Computed values

[HSE06] silver scandium fluoride (Ag3ScF7) (Cm): computed least direct gap = 0.20 eV
[HSE06] AgScSe2 (P212121): computed least direct gap = 1.67 eV, computed band gap with spin-orbit coupling = 1.67 eV
[HSE06] strontium iron molybdenum oxide (Sr3Fe2MoO9) (C2/m): computed least direct gap = 2.32 eV
[HSE06] cesium rubidium manganese hydride (CsRb2MnH6) (Fm-3m): computed least direct gap = 2.07 eV
[HSE06] C11H9AgClN3S (P-1): computed least direct gap = 3.90 eV, computed band gap with spin-orbit coupling = 3.86 eV
[HSE06] rubidium lead fluoride (Rb2PbF4) (Pbam): computed least direct gap = 5.67 eV, computed band gap with spin-orbit coupling = 4.68 eV, computed least direct gap with spin-orbit coupling = 5.38 eV
[HSE06] LiCa2AtO6 (R-3): computed least direct gap = 3.32 eV, computed band gap with spin-orbit coupling = 3.16 eV, computed least direct gap with spin-orbit coupling = 3.36 eV
[r²SCAN+rVV10] C18H12Br5Fe2N6S6 (R3): computed least direct gap = 0.78 eV
[HSE06] Ru2Re(NH3)10Cl10 (C2/m): computed least direct gap = 2.40 eV
[HSE06] indium chromium fluoride (InCrF6) (C2/m): computed least direct gap = 5.28 eV
[HSE06] LiSc(BH4)4 (Ccc2): computed least direct gap = 6.18 eV, computed band gap with spin-orbit coupling = 6.16 eV
[HSE06] cesium thallium rhodium chloride (CsTlRhCl6) (P312): computed least direct gap = 0.92 eV
[HSE06] barium strontium telluride (BaSrTe2) (R-3m): computed least direct gap = 2.93 eV, computed band gap with spin-orbit coupling = 2.03 eV, computed least direct gap with spin-orbit coupling = 2.66 eV
[HSE06] potassium lithium arsenide (KLi2As) (Pmmn): computed least direct gap = 1.37 eV, computed band gap with spin-orbit coupling = 1.36 eV
[HSE06] potassium gadolinium chloride (K3GdCl6) (P21/c): computed least direct gap = 6.61 eV
[HSE06] C8H11N5O3 (P-1): computed least direct gap = 4.24 eV, computed band gap with spin-orbit coupling = 4.22 eV
[HSE06] CdBrCl (P3m1): computed least direct gap = 4.26 eV, computed band gap with spin-orbit coupling = 4.03 eV, computed least direct gap with spin-orbit coupling = 4.09 eV
[HSE06] Sb2S3 (P-1): computed least direct gap = 2.75 eV, computed band gap with spin-orbit coupling = 2.41 eV, computed least direct gap with spin-orbit coupling = 2.71 eV [experimental value: Sb2S3 (Pnma): smallest direct gap = 1.72 eV (single crystal, direct, optical absorption), band gap = 1.7 eV (0 K)]
[HSE06] Sc(NO3)3 (P21/c): computed least direct gap = 5.15 eV, computed band gap with spin-orbit coupling = 5.14 eV
[HSE06] C20H22F6S2Sb (P-1): computed least direct gap = 2.44 eV, computed band gap with spin-orbit coupling = 1.18 eV
[HSE06] NaPbVF6 (P-31c): computed least direct gap = 3.58 eV, computed band gap with spin-orbit coupling = 3.52 eV
[HSE06] LiTlTcBr6 (P-31c): computed least direct gap = 2.00 eV
[HSE06] Cs3Tm3PuS8 (R-3m) (remark: 4f levels left out): computed least direct gap = 2.08 eV
[r²SCAN+rVV10] Rb2ZrBr4Cl2 (I4/mmm): computed least direct gap = 3.03 eV